With CCSD(T)//ωB97X-D3(BJ), we obtain for the gas-phase dissociation GaBr3(OMe2) → GaBr2(OMe2) + Br (remark: not checked against measurements) an energy required to break the bond at T = 0 K of 3.81 eV.